According to PET-MAD-S 1.6 (machine-learned potential), AgAl6 [R-3m] has a modulus of rigidity (Hill average) of 36.15 GPa, a VRH Young's modulus of 95.57 GPa, a single-crystal elastic constant C11 of 136.6 GPa, a single-crystal elastic constant C12 of 64.36 GPa, a single-crystal elastic constant C13 of 64.70 GPa and a single-crystal elastic constant C33 of 144.5 GPa.